First-principles data

With r²SCAN+rVV10, we obtain for the (40-1) surface of Nb2Te3 (C2/m) (ending in Te over Nb, Te and Nb) a WF of 4.34 eV.
Calculations on Sr₆TaO₈ (100) (Fm-3m) (O-terminated, with Sr₄O₂ beneath) with r²SCAN yield a WF of 2.76 eV.
Calculations on BaNi₂Ge₂ (010) (Pnma) (terminated by a half layer of Ba, with Ge beneath) with r²SCAN yield a WF of 1.34 eV.
With r²SCAN, we obtain for CsCl-type ScAu (100) (Sc-terminated, with Au beneath) a WF of 3.60 eV.
Calculations on epsilon-Mg₂₃Al₃₀ (10-11) (Mg-terminated, with Mg and Mg₂Al beneath) with r²SCAN yield a WF of 3.52 eV.
With r²SCAN, we obtain for CaMg₂Ag₂Sn₂ (10-11) (R-3m) (Ag-terminated, with Ag beneath) a WF of 4.08 eV.
Calculations on the (210) surface of Sb (Pm-3m) (ending in Sb over Sb) with r²SCAN+rVV10 yield a WF of 4.35 eV. In experiments on Sb (rhombohedral, R-3m), the work function is 4.6 eV.
Calculations on the (100) surface of Cu2CdIn2Se5 (Cm) (ending in InSe over CuSe) with r²SCAN+rVV10 yield a WF of 4.30 eV.
With r²SCAN, we obtain for Ta₅Si (110) (Cmmm) (terminated by a half layer of Si, with Ta beneath) a WF of 4.34 eV.
With r²SCAN, we obtain for the (11-1) surface of BiMn7O12 (Cm) (ending in 2 O over O and Bi) a WF of 4.83 eV.
Calculations on Co₂AlSi₂ (10-10) (P-3m1) (CoSi-terminated, with CoSi beneath) with r²SCAN yield a WF of 4.68 eV.
Calculations on Ta₄AlGeC₂ (0001) (P-6m2) (Ta-terminated, with C, Ta and Al beneath) with r²SCAN yield a WF of 4.94 eV.